Computed values

a-In–Ga–Zn–O with cation ratio In:Ga:Zn = 1:1:2, O atom (bonded to 2 Ga and 1 Zn; 3.15 Å from the defect) at an O vacancy (charge 0; the missing O was bonded to 1 In and 2 Zn; nearest metals Zn at 1.9 Å, Zn at 2.0 Å, Ga at 2.7 Å, In at 2.7 Å and Zn at 3.5 Å) by DFT-r2SCAN (remark: not checked against measurements; a learned potential made the glass; with the core hole its sign may differ) → initial-state O 1s core-level binding energy shift relative to the O average in the defect-free film 0.25 eV, ΔE_B(O 1s, initial state) with respect to the same site in the defect-free cell -0.17 eV
a-In–Ga–Zn–O with cation ratio In:Ga:Zn = 1:2:1, O atom (neighbours Ga at 1.87 Å (which has 4 O), Ga at 1.92 Å (3 O), Zn at 2.02 Å (4 O), In at 2.31 Å (6 O); 3.04 Å from the defect) at interstitial H (charge -1; as H on metal; nearest metals Ga at 1.5 Å, Zn at 2.3 Å, Ga at 3.1 Å, Ga at 3.2 Å and Ga at 3.2 Å) by DFT-r2SCAN (remark: not checked against measurements; a learned potential made the glass; usually not the lowest form at this charge; without the cell's charged background, about 0.2 eV higher per unit of positive charge; with the core hole its sign may differ) → initial-state O 1s core-level binding energy shift relative to the O average in the defect-free film 0.79 eV, ΔE_B(O 1s, initial state) with respect to the same site in the defect-free cell 0.70 eV
a-In–Ga–Zn–O with cation ratio In:Ga:Zn = 1:3:6, O atom (bonded to 2 In and 1 Zn; to 3 In and 1 Zn without the defect; 2.87 Å from the defect) at an O vacancy (charge +2; the missing O was bonded to 1 In and 3 Zn; nearest metals Zn at 2.0 Å, Zn at 2.0 Å, In at 2.4 Å, Zn at 2.5 Å and Zn at 2.9 Å) by DFT-r2SCAN (remark: not checked against measurements; a learned potential made the glass; without the cell's charged background, about 0.2 eV higher per unit of positive charge; with the core hole its sign may differ) → initial-state O 1s core-level binding energy shift relative to the O average in the defect-free film -0.06 eV, ΔE_B(O 1s, initial state) with respect to the same site in the defect-free cell 0.10 eV
amorphous In-Ga oxide (In:Ga = 1:5), O atom (bonded to 1 In and 2 Ga; 3.25 Å from the defect) at interstitial H (charge -1; as H on metal; nearest metals Ga at 1.5 Å, In at 2.3 Å, Ga at 2.3 Å, Ga at 3.5 Å and Ga at 3.5 Å) by DFT-r2SCAN (remark: not checked against measurements; a learned potential made the glass; usually not the lowest form at this charge; includes a lasting rearrangement of the glass; without the cell's charged background, about 0.2 eV higher per unit of positive charge; with the core hole its sign may differ) → initial-state O 1s core-level binding energy shift relative to the O average in the defect-free film -0.23 eV, ΔE_B(O 1s, initial state) with respect to the same site in the defect-free cell -0.05 eV
amorphous In-Zn oxide (In:Zn = 1:2), O atom (bonded to 2 In and 2 Zn; 2.59 Å from the defect) at an O vacancy holding one H (charge +1; as H on metal; the missing O was bonded to 2 In and 2 Zn; nearest metals Zn at 1.9 Å, In at 2.1 Å, In at 2.2 Å, Zn at 2.7 Å and Zn at 3.4 Å) by DFT-r2SCAN (remark: not checked against measurements; a learned potential made the glass; includes a lasting rearrangement of the glass; without the cell's charged background, about 0.2 eV higher per unit of positive charge; with the core hole its sign may differ) → initial-state O 1s core-level binding energy shift relative to the O average in the defect-free film -0.18 eV, ΔE_B(O 1s, initial state) with respect to the same site in the defect-free cell -0.22 eV
amorphous Ga-Zn oxide (Ga:Zn = 1:2), O atom (bonded to 2 Ga and 1 Zn; 3.25 Å from the defect) at interstitial H (charge -1; as a hydroxyl; nearest metals Zn at 2.5 Å, Ga at 2.5 Å, Zn at 2.6 Å, Ga at 2.7 Å and Zn at 2.8 Å) by DFT-r2SCAN (remark: not checked against measurements; a learned potential made the glass; it may ionize in a larger cell; metals trap two of the electrons, and in HSE06 such forms are almost never as stable as charge +1; without the cell's charged background, about 0.2 eV higher per unit of positive charge; with the core hole its sign may differ) → initial-state O 1s core-level binding energy shift relative to the O average in the defect-free film 0.20 eV, ΔE_B(O 1s, initial state) with respect to the same site in the defect-free cell -0.07 eV
Ga-Zn-O in the amorphous phase (Ga:Zn at. ratio 2:1), O atom (bonded to 2 Ga and 1 Zn; 3.41 Å from the defect) at interstitial H (charge +1; as a hydroxyl; nearest metals Ga at 2.3 Å, Ga at 2.6 Å, Ga at 2.7 Å, Ga at 3.1 Å and Ga at 3.3 Å) by DFT-r2SCAN (remark: not checked against measurements; a learned potential made the glass; includes a lasting rearrangement of the glass; without the cell's charged background, about 0.2 eV higher per unit of positive charge; with the core hole its sign may differ) → initial-state O 1s core-level binding energy shift relative to the O average in the defect-free film -0.38 eV, ΔE_B(O 1s, initial state) with respect to the same site in the defect-free cell 0.10 eV
In-Ga-O in the amorphous phase (In:Ga at. ratio 3:1), O atom (bonded to 1 In and 2 Ga; 2.48 Å from the defect) at an O vacancy holding one H (charge -1; as H on metal; the missing O was bonded to 3 In and 1 Ga; nearest metals In at 1.9 Å, In at 2.0 Å, Ga at 2.1 Å, In at 2.7 Å and Ga at 3.7 Å) by DFT-r2SCAN (remark: not checked against measurements; a learned potential made the glass; it may ionize in a larger cell; metals trap two of the electrons, and in HSE06 such forms are almost never as stable as charge +1; without the cell's charged background, about 0.2 eV higher per unit of positive charge; with the core hole its sign may differ) → initial-state O 1s core-level binding energy shift relative to the O average in the defect-free film -0.46 eV, ΔE_B(O 1s, initial state) with respect to the same site in the defect-free cell 0.09 eV
amorphous Ga-Zn oxide (Ga:Zn = 5:1), O atom (bonded to 3 Ga; 2.91 Å from the defect) at interstitial H (charge -1; as a hydroxyl; nearest metals Ga at 2.4 Å, Ga at 2.5 Å, Ga at 2.8 Å, Ga at 3.0 Å and Ga at 3.2 Å) by DFT-r2SCAN (remark: not checked against measurements; a learned potential made the glass; metals trap two of the electrons; includes a lasting rearrangement of the glass; without the cell's charged background, about 0.2 eV higher per unit of positive charge; with the core hole its sign may differ) → initial-state O 1s core-level binding energy shift relative to the O average in the defect-free film 0.62 eV, ΔE_B(O 1s, initial state) with respect to the same site in the defect-free cell -0.10 eV
a-In–Ga–Zn–O with cation ratio In:Ga:Zn = 3:2:1, O atom (bonded to 2 In and 1 Ga; 2.18 Å from the defect) at interstitial H (charge -1; as a hydroxyl; nearest metals Ga at 2.5 Å, In at 2.6 Å, Zn at 2.6 Å, Zn at 3.0 Å and In at 3.1 Å) by DFT-r2SCAN (remark: not checked against measurements; a learned potential made the glass; it may ionize in a larger cell; metals trap two of the electrons, and in HSE06 such forms are almost never as stable as charge +1; includes a lasting rearrangement of the glass; without the cell's charged background, about 0.2 eV higher per unit of positive charge; with the core hole its sign may differ) → initial-state O 1s core-level binding energy shift relative to the O average in the defect-free film 0.09 eV, ΔE_B(O 1s, initial state) with respect to the same site in the defect-free cell -0.26 eV
a-In–Ga–Zn–O with cation ratio In:Ga:Zn = 3:1:1, O atom (bonded to 4 In; 2.84 Å from the defect) at an O vacancy with one H 2.8 Å away (charge -1; as H on metal; the missing O was bonded to 3 In; the metals nearest to the vacant site are In at 1.6 Å, In at 1.8 Å, In at 2.3 Å, In at 3.2 Å and Ga at 3.6 Å) by DFT-r2SCAN (remark: not checked against measurements; a learned potential made the glass; it may ionize in a larger cell; metals trap two of the electrons, and in HSE06 such forms are almost never as stable as charge +1; without the cell's charged background, about 0.2 eV higher per unit of positive charge; with the core hole its sign may differ) → initial-state O 1s core-level binding energy shift relative to the O average in the defect-free film -0.14 eV, ΔE_B(O 1s, initial state) with respect to the same site in the defect-free cell 0.08 eV
a-In–Ga–Zn–O with cation ratio In:Ga:Zn = 10:1:1, O atom (bonded to 3 In and 1 Ga; 3.21 Å from the defect) at an O vacancy holding one H (charge +1; as H on metal; the missing O was bonded to 1 In, 1 Ga and 1 Zn; nearest metals Ga at 1.8 Å, Zn at 2.0 Å, In at 2.2 Å, In at 3.3 Å and In at 3.7 Å) by DFT-r2SCAN (remark: not checked against measurements; a learned potential made the glass; the structure isn't a minimum in HSE06; without the cell's charged background, about 0.2 eV higher per unit of positive charge; with the core hole its sign may differ) → initial-state O 1s core-level binding energy shift relative to the O average in the defect-free film -0.07 eV, ΔE_B(O 1s, initial state) with respect to the same site in the defect-free cell 0.05 eV